formula	system	method	remark	result
amorphous Ga-Zn-O with Ga:Zn = 2:1	nearest metal to an H on metal at an O vacancy holding two H (charge +2)	DFT-r2SCAN	such values missed their lab check; a learned potential made the glass; most sites include a lasting rearrangement of the glass	size of the quadrupole coupling C_Q of ⁷¹Ga (mean over 7 sites where that is Ga) 17.8 MHz; size of the quadrupole coupling C_Q of ⁷¹Ga (lowest of 7 sites where that is Ga) 9.9 MHz; size of the quadrupole coupling C_Q of ⁷¹Ga (highest of 7 sites where that is Ga) 24.8 MHz; scatter (1σ) of the size of the quadrupole coupling C_Q of ⁷¹Ga (over 7 sites where that is Ga) 6.4 MHz; size of the quadrupole coupling C_Q of ⁷¹Ga (mean over the 4 sites where it's bonded to 3 O and 1 H) 19.3 MHz; size of the quadrupole coupling C_Q of ⁷¹Ga (mean over the 3 sites where it's bonded to 4 O and 1 H) 15.8 MHz
a-In–Ga–Zn–O with cation ratio In:Ga:Zn = 1:4:1	metal atom (of those within 4 Å) whose 1s level changes most at an O vacancy (charge +2)	HSE06 on r2SCAN geometries	such values missed their lab check; a learned potential made the glass; most sites include a lasting rearrangement of the glass	size of the quadrupole coupling C_Q of ⁷¹Ga (highest of 21 sites where that is Ga) 64.6 MHz; scatter (1σ) of the size of the quadrupole coupling C_Q of ⁷¹Ga (over 21 sites where that is Ga) 14.6 MHz; size of the quadrupole coupling C_Q of ⁷¹Ga (mean over the 16 sites where it's bonded to 4 O) 25.5 MHz; size of the quadrupole coupling C_Q of ⁷¹Ga (mean over the 4 sites where it's bonded to 5 O) 16.4 MHz
amorphous Ga-Zn oxide (Ga:Zn = 5:1)	nearest metal to an H on metal at an O vacancy holding two H (charge +2)	HSE06 on r2SCAN geometries	such values missed their lab check; a learned potential made the glass	size of the quadrupole coupling C_Q of ⁷¹Ga (mean over 8 sites where that is Ga) 20.6 MHz; size of the quadrupole coupling C_Q of ⁷¹Ga (lowest of 8 sites where that is Ga) 13.9 MHz; size of the quadrupole coupling C_Q of ⁷¹Ga (highest of 8 sites where that is Ga) 34.5 MHz; scatter (1σ) of the size of the quadrupole coupling C_Q of ⁷¹Ga (over 8 sites where that is Ga) 7.4 MHz
a-In–Ga–Zn–O with cation ratio In:Ga:Zn = 3:1:2	metal atom (of those within 4 Å) whose 1s level changes most at interstitial H (charge +1)	DFT-r2SCAN	such values missed their lab check; a learned potential made the glass; some sites aren't minima in HSE06; some sites include a lasting rearrangement of the glass	size of the quadrupole coupling C_Q of ⁷¹Ga (mean over 7 sites where that is Ga) 16.9 MHz; size of the quadrupole coupling C_Q of ⁷¹Ga (lowest of 7 sites where that is Ga) 8.3 MHz; size of the quadrupole coupling C_Q of ⁷¹Ga (highest of 7 sites where that is Ga) 26.6 MHz; scatter (1σ) of the size of the quadrupole coupling C_Q of ⁷¹Ga (over 7 sites where that is Ga) 6.7 MHz; size of the quadrupole coupling C_Q of ⁷¹Ga (mean over the 4 sites where it's bonded to 4 O) 16.1 MHz; size of the quadrupole coupling C_Q of ⁷¹Ga (mean over the 3 sites where it's bonded to 5 O) 17.8 MHz
a-In–Ga–Zn–O with cation ratio In:Ga:Zn = 1:2:1	nearest metal to an H on metal at an O vacancy holding one H (charge +1)	DFT-r2SCAN	such values missed their lab check; a learned potential made the glass; some sites include a lasting rearrangement of the glass	size of the quadrupole coupling C_Q of ⁷¹Ga (highest of 18 sites where that is Ga) 32.7 MHz; scatter (1σ) of the size of the quadrupole coupling C_Q of ⁷¹Ga (over 18 sites where that is Ga) 8.4 MHz; size of the quadrupole coupling C_Q of ⁷¹Ga (mean over the 15 sites where it's bonded to 3 O and 1 H) 21.3 MHz; size of the quadrupole coupling C_Q of ⁷¹Ga (mean over the 3 sites where it's bonded to 4 O and 1 H) 18.3 MHz
amorphous Ga-Zn-O with Ga:Zn = 1:5	nearest metal to an H on metal at an O vacancy holding two H (charge +2)	HSE06 on r2SCAN geometries	such values missed their lab check; a learned potential made the glass; some sites include a lasting rearrangement of the glass	size of the quadrupole coupling C_Q of ⁷¹Ga (mean over 4 sites where that is Ga) 10.3 MHz; size of the quadrupole coupling C_Q of ⁷¹Ga (lowest of 4 sites where that is Ga) 7.7 MHz; size of the quadrupole coupling C_Q of ⁷¹Ga (highest of 4 sites where that is Ga) 13.9 MHz; scatter (1σ) of the size of the quadrupole coupling C_Q of ⁷¹Ga (over 4 sites where that is Ga) 2.9 MHz